DFT results

NiAl in No. 221, decohesion at a (110) layer of copper atoms substituting for nickel, 2.16 Cu per nm² or 1 per 4 primitive cells of the plane, neutral cell, cut between atomic planes 2.02 Å apart, with Ni and Al outermost on both sides, with Cu in the crystal before cleaving; DFT-r2SCAN; QTAIM atomic charge q(Cu): -1.40 e; shortest Cu-Al interatomic distance: 2.508 angstrom; length increase ΔL perpendicular to the sheet: 0.02 angstrom